Simulation summary

Task: estimate the scalar-relativistic CCSD(T) result for an isolated Ba⁰–Au⁰ atom pair (energies in the center-of-mass system, collision at zero impact parameter, lowest state found) (remark: not checked against measurements).
Answer: r_min at 1 eV 2.116 angstrom, r_min at 3 eV 2.009 angstrom, r_min at 10 eV 1.804 angstrom, r_min at 30 eV 1.563 angstrom, r_min at 100 eV 1.284 angstrom and r_min at 300 eV 1.038 angstrom

Q: What does scalar-relativistic Hartree-Fock give for an isolated Ne⁰–Ca⁰ atom pair (energies in the center-of-mass system, collision at zero impact parameter, lowest state found) (remark: not checked against measurements)?
A: The r_min at 1 eV is 2.079 angstrom, the r_min at 3 eV is 1.737 angstrom, the r_min at 10 eV is 1.434 angstrom, the r_min at 30 eV is 1.151 angstrom, the r_min at 100 eV is 0.820 angstrom and the r_min at 300 eV is 0.595 angstrom.

Task: estimate the scalar-relativistic r²SCAN result for an isolated Ga⁰–Hg⁰ atom pair (energies in the center-of-mass system, collision at zero impact parameter, lowest state found) (remark: not checked against measurements).
Answer: r_min at 1000 eV 0.677 angstrom and r_min at 3000 eV 0.4995 angstrom

Q: What does scalar-relativistic MP2 give for an isolated pair of neutral Be and Co atoms (lowest electronic state found, head-on collision, by centre-of-mass energy) (remark: not checked against measurements; far from CCSD(T), as second order isn't enough)?
A: The r_min at 10 eV is 1.069 angstrom.

Task: estimate the scalar-relativistic LDA result for an isolated Rb⁰–Hg⁰ atom pair (energies in the center-of-mass system, collision at zero impact parameter, lowest state found) (remark: not checked against measurements).
Answer: r_min at 1 eV 2.544 angstrom, r_min at 3 eV 2.233 angstrom, r_min at 10 eV 1.850 angstrom, r_min at 30 eV 1.532 angstrom, r_min at 100 eV 1.219 angstrom and r_min at 300 eV 0.966 angstrom

Q: What does scalar-relativistic Hartree-Fock give for an isolated Cr⁰–Ga⁰ atom pair (energies in the center-of-mass system, collision at zero impact parameter, lowest state found) (remark: not checked against measurements)?
A: The r_min at 1000 eV is 0.530 angstrom and the r_min at 3000 eV is 0.3744 angstrom.

Task: estimate the scalar-relativistic PBE0 result for an isolated pair of neutral Sn and Au atoms (lowest electronic state found, head-on collision, by centre-of-mass energy) (remark: not checked against measurements).
Answer: r_min at 1 eV 1.988 angstrom, r_min at 3 eV 1.906 angstrom, r_min at 10 eV 1.743 angstrom, r_min at 30 eV 1.536 angstrom, r_min at 100 eV 1.271 angstrom and r_min at 300 eV 1.018 angstrom

Q: What does scalar-relativistic r²SCAN give for an isolated Si⁰–Br⁰ atom pair (energies in the center-of-mass system, collision at zero impact parameter, lowest state found) (remark: not checked against measurements)?
A: The r_min at 1000 eV is 0.501 angstrom and the r_min at 3000 eV is 0.3282 angstrom.

Q: What does scalar-relativistic CCSD(T) give for an isolated Nb⁰–Lu⁰ atom pair (energies in the center-of-mass system, collision at zero impact parameter, lowest state found) (remark: not checked against measurements)?
A: The r_min at 30 eV is 1.412 angstrom.

Q: What does scalar-relativistic PBE0 give for an isolated Kr⁰–Tc⁰ atom pair (energies in the center-of-mass system, collision at zero impact parameter, lowest state found) (remark: not checked against measurements)?
A: The r_min at 1000 eV is 0.643 angstrom and the r_min at 3000 eV is 0.4621 angstrom.

Q: What does scalar-relativistic ωB97M-V give for an isolated pair of neutral K and Ge atoms (lowest electronic state found, head-on collision, by centre-of-mass energy) (remark: not checked against measurements)?
A: The r_min at 1000 eV is 0.523 angstrom and the r_min at 3000 eV is 0.3513 angstrom.

Task: estimate the scalar-relativistic MP2 result for an isolated Be⁰–Tc⁰ atom pair (energies in the center-of-mass system, collision at zero impact parameter, lowest state found) (remark: not checked against measurements).
Answer: r_min at 1000 eV 0.3539 angstrom and r_min at 3000 eV 0.2133 angstrom

Q: What does scalar-relativistic PBE0 give for an isolated Cs⁰–Ir⁰ atom pair (energies in the center-of-mass system, collision at zero impact parameter, lowest state found) (remark: not checked against measurements)?
A: The r_min at 300 eV is 1.024 angstrom, the r_min at 1000 eV is 0.770 angstrom and the r_min at 3000 eV is 0.567 angstrom.

Q: What does scalar-relativistic Hartree-Fock give for an isolated pair of neutral He and Hf atoms (lowest electronic state found, head-on collision, by centre-of-mass energy) (remark: not checked against measurements)?
A: The r_min at 300 eV is 0.4679 angstrom, the r_min at 1000 eV is 0.2947 angstrom and the r_min at 3000 eV is 0.1816 angstrom.

Q: What does scalar-relativistic MP2 give for an isolated Cl⁰–Cd⁰ atom pair (energies in the center-of-mass system, collision at zero impact parameter, lowest state found) (remark: not checked against measurements)?
A: The r_min at 1000 eV is 0.573 angstrom and the r_min at 3000 eV is 0.3887 angstrom.

Task: estimate the scalar-relativistic ωB97M-V result for an isolated Pd⁰–Hf⁰ atom pair (energies in the center-of-mass system, collision at zero impact parameter, lowest state found) (remark: not checked against measurements).
Answer: r_min at 300 eV 0.944 angstrom, r_min at 1000 eV 0.717 angstrom and r_min at 3000 eV 0.529 angstrom